Calculated properties

With r²SCAN, we obtain for W (Pm-3n) a mass density of 18.92 g/cm³, a cohesive energy E<sub>c</sub> of 7.86 eV/atom and a density of states at the Fermi level of 0.302 per eV per atom. In the lab, W (Pm-3n) shows a density of 19 g/cm³ (β-W (A15), X-ray density from lattice constant). In the lab, W (Im-3m) shows a cohesive energy of 851 kJ/mol (heat of sublimation).
Calculations on Rh<sub>3</sub>TaSi (Pnma) with r²SCAN yield a mass density of 11.78 g/cm³, an E<sub>hull</sub> (compound itself excluded from the hull) of 197 meV/atom, a cohesive energy E<sub>c</sub> of 6.36 eV/atom and a density of states at the Fermi level of 0.53 per eV per atom.
Calculations on Mo<sub>2</sub>Sb<sub>2</sub>Te (Pbcn) (spin-paired calculation) with r2SCAN+rVV10 yield a mass density of 9.12 g/cm³, a cohesive energy E<sub>c</sub> of 3.89 eV/atom and a density of states at the Fermi level of 0.052 per eV per atom.
Calculations on RuMoAs<sub>2</sub> (P2<sub>1</sub>) with r2SCAN+rVV10 yield a mass density of 9.29 g/cm³, an E<sub>hull</sub> (compound itself excluded from the hull) of 160 meV/atom, a cohesive energy E<sub>c</sub> of 4.90 eV/atom and a density of states at the Fermi level of 0.21 per eV per atom.
Calculations on Nb<sub>2</sub>SeS<sub>2</sub> (Cmcm) with r2SCAN+rVV10 yield a mass density of 5.64 g/cm³, an E<sub>hull</sub> (compound itself excluded from the hull) of 62 meV/atom, a cohesive energy E<sub>c</sub> of 5.68 eV/atom and a density of states at the Fermi level of 0.10 per eV per atom.
Calculations on ScZnO<sub>2</sub> (P3m1) with r²SCAN yield a mass density of 4.72 g/cm³, an E<sub>hull</sub> (compound itself excluded from the hull) of 110 meV/atom, a cohesive energy E<sub>c</sub> of 5.51 eV/atom and a density of states at the Fermi level of 0.05 per eV per atom.
With r²SCAN, we obtain for Co<sub>4</sub>YLaB<sub>4</sub> (P4/mmm) a mass density of 6.75 g/cm³, an E<sub>hull</sub> (compound itself excluded from the hull) of 1 meV/atom, a cohesive energy E<sub>c</sub> of 5.65 eV/atom and a density of states at the Fermi level of 0.39 per eV per atom.
With r²SCAN, we obtain for Ca3ScMoO6 (R-3c) a mass density of 4.27 g/cm³, an E<sub>hull</sub> (compound itself excluded from the hull) of 124 meV/atom and a cohesive energy E<sub>c</sub> of 5.98 eV/atom.
Calculations on Hf<sub>2</sub>GeO<sub>2</sub> (R-3m) with r²SCAN yield a mass density of 10.53 g/cm³, an E<sub>hull</sub> (compound itself excluded from the hull) of 174 meV/atom, a cohesive energy E<sub>c</sub> of 6.84 eV/atom and a density of states at the Fermi level of 0.11 per eV per atom.
Calculations on Mn2Fe2GaGe (P3m1) with r²SCAN yield a mass density of 7.78 g/cm³, an E<sub>hull</sub> (compound itself excluded from the hull) of 87 meV/atom, a cohesive energy E<sub>c</sub> of 3.83 eV/atom and a density of states at the Fermi level of 0.50 per eV per atom.
Calculations on NiS<sub>2</sub> (P2<sub>1</sub>/c) with r2SCAN+rVV10 yield a mass density of 4.13 g/cm³, a cohesive energy E<sub>c</sub> of 4.04 eV/atom and a density of states at the Fermi level of 0.046 per eV per atom. Experiment gives NiS2 (Pa-3) a density of 4.45 g/cm³ (pycnometry).
Calculations on TaFeO<sub>4</sub> (Cm) with r²SCAN yield a mass density of 6.58 g/cm³, an E<sub>hull</sub> (compound itself excluded from the hull) of 154 meV/atom and a cohesive energy E<sub>c</sub> of 6.35 eV/atom.
Calculations on Pt<sub>3</sub>RhCo<sub>4</sub> (R-3m) with r²SCAN yield a mass density of 14.51 g/cm³, an E<sub>hull</sub> (compound itself excluded from the hull) of 74 meV/atom, a cohesive energy E<sub>c</sub> of 5.22 eV/atom and a density of states at the Fermi level of 0.79 per eV per atom.
With r2SCAN+rVV10, we obtain for SnHgRb<sub>2</sub>Te<sub>4</sub> (I-42m) a mass density of 5.77 g/cm³, an E<sub>hull</sub> (compound itself excluded from the hull) of -28 meV/atom and a cohesive energy E<sub>c</sub> of 2.67 eV/atom.
With r²SCAN, we obtain for Ga<sub>6</sub>RuMn (Cmmm) a mass density of 7.01 g/cm³, an E<sub>hull</sub> (compound itself excluded from the hull) of 48 meV/atom and a cohesive energy E<sub>c</sub> of 3.55 eV/atom.
Calculations on Co2Sn2Ge (P6/mmm) with r²SCAN yield a mass density of 7.53 g/cm³, an E<sub>hull</sub> (compound itself excluded from the hull) of 64 meV/atom, a cohesive energy E<sub>c</sub> of 3.95 eV/atom and a density of states at the Fermi level of 0.29 per eV per atom.